We ran DFT (r2SCAN) on the complex formed by a hydrogen interstitial defect and antisite phosphorus on the indium sublattice in zincblende InP (charge +1, C3v symmetry, local vibrational mode: the 5th highest of 9 found about its light atoms, mostly of atoms other than the defect's H and P, 2-fold degenerate) (remark: further local modes may be missing; may lie within the host's longitudinal optical band) and found that its harmonic wavenumber ν̃ is 352 cm^-1.
When a loss peak (mostly the O-H stretch of OH bonded to two Al; the higher in wavenumber of 2 such) in the infrared difference spectrum (after less before, reacting groups only, field normal to the surface, 20 cm-1 line width) of the step O-H* + SiPh(OMe)3 → O-SiPh(OMe)2* + MeOH on hydroxyl-covered (0001) face of alpha-Al2O3 with 15.3 bridged OH groups/nm² (in-plane cell area of 1.4 nm²) is calculated with r²SCAN+rVV10 (remark: such values missed their lab check in r2SCAN+rVV10; the product may have lower forms), the band position (harmonic approximation) is 3865 cm^-1.
When the band of the O-H stretch of weakly hydrogen-bonded OH bonded to Si (the lower in wavenumber of 2 such; one mode per cell) at the reacting site before the step O-H* + RuCp2 → O-Ru(C5H5)* + CpH on OH-terminated α-cristobalite SiO2(101) with 4.9 single Si-OH groups per nm² (in-plane cell area of 1.6 nm²) is calculated with rev-vdW-DF2 (remark: such values missed their lab check in r2SCAN+rVV10), the band position (harmonic approximation) is 3540 cm^-1.
We ran DFT-PBEsol on the band of the skeletal bend at Ga bonded to five O (mixed with the bend of OH bonded to Ga and In; Ga-O stretch of O bonded to two Ga and Zn; one mode per cell) at the reacting site after the step O-GaMe2* + H2O → O-GaMe(OH)* + CH4 (earlier: GaMe3 binds at O-H and loses Me as CH4) on OH-terminated amorphous InGaZnO4 (6.9 OH nm⁻²) (in-plane cell area of 1.2 nm²) (remark: such values missed their lab check in r2SCAN+rVV10; one small patch, and a learned potential made the glass; the product may have lower forms) and found that its band position (harmonic approximation) is 751 cm^-1.
When the complex formed by zinc incorporated on the gallium sublattice and silicon incorporated on the gallium sublattice in cubic GaAs (charge 0, Cs symmetry, local vibrational mode: the 2nd highest of 3) is calculated with DFT (r2SCAN), the harmonic wavenumber ν̃ is 370 cm^-1, the harmonic vibrational frequency (64-site supercell, single k-point) is 373 cm^-1 and the wavenumber ν̃ in the harmonic approximation (Si-30 replacing Si-28 on the defect's Si site) is 360 cm^-1.
When the complex formed by silicon incorporated on the yttrium sublattice and germanium incorporated on the yttrium sublattice in bixbyite Y2O3 (charge 0, C1 symmetry, local vibrational mode: the highest of 4, mainly a stretch of O-Si) is calculated with HSE06 at r²SCAN's lattice (remark: its lab check passed, but had no case like this), the harmonic wavenumber ν̃ is 860 cm^-1.
When carbon incorporated on the lanthanum sublattice in hexagonal La2O3 (P-3m1) (charge +1, at a 4-fold site of O, 4-fold site of O and a 4-fold site of O, C1 symmetry, local vibrational mode: the 3rd highest of 6, mostly of atoms other than the defect's C) is calculated with PBEsol at r²SCAN's lattice (remark: its lab check passed, but had no case like this; the structure may be metastable in r2SCAN), the harmonic wavenumber ν̃ is 1017 cm^-1.
We ran rev-vdW-DF2 on the band of the Si-N stretch of NH bonded to Hf and Si (mixed with the bend of NH bonded to Hf and Si; one mode per cell) at the reacting site after the step N-H* + HfCl4 → N-HfCl3* + HCl on amorphous Si3N4 with 4.3 NH2 and 4.3 NH per nm² (1.2 nm² cell) (remark: such values missed their lab check in r2SCAN+rVV10; one small patch, and a learned potential made the glass; the product may have lower forms) and found that its band position (harmonic approximation) is 850 cm^-1.
We ran DFT-PBEsol on the band of the C-C stretch of CH bonded to two C (mixed with the bend of CH bonded to two C; the 3rd highest in wavenumber of 3 such; one mode per cell) at the reacting site after the step Si-H* + CoCp2 → Si-C5H5* + CoH(C5H5) on Si(100)-(2×1):H with one H bonded to each Si of every dimer (in-plane cell area of 1.2 nm²) (remark: the product may have lower forms) and found that its band position (harmonic approximation) is 1027 cm^-1.
We ran hybrid DFT (HSE06) on the complex formed by a substitutional nitrogen impurity and a substitutional carbon impurity in diamond-cubic Ge (at the measured lattice, charge -3, C1 symmetry, local vibrational mode: the 3rd highest of 5, mainly a stretch of Ge-N) and found that its harmonic vibrational frequency (64-site supercell, single k-point) is 530 cm^-1.
When the band of the bend of CH bonded to two C and two Mo (mixed with the C-C stretch of CH bonded to two C and Mo; the highest in wavenumber of 7 such; one mode per cell) at the reacting site before the step C5H5* + H* → CpH (earlier: CpH dissociates at a bond to H) on bare (110)-oriented Mo (in-plane cell area of 1.1 nm²) is calculated with r²SCAN+rVV10 (remark: such values missed their lab check in r2SCAN+rVV10), the band position (harmonic approximation) is 1357 cm^-1 and the harmonic frequency with H replaced by D is 1233 cm^-1.
When the band of the rock of CH3 bonded to C (the 3rd highest in wavenumber of 4 such; 2 modes per cell) at the reacting site before the step ZnEt* → Zn* + Et* (earlier: ZnEt2 dissociates at its bond to Et) on bare Ru(0001) (1.0 nm² cell) is calculated with rev-vdW-DF2 (remark: such values missed their lab check in r2SCAN+rVV10), the intensity-weighted mean harmonic frequency is 971 cm^-1.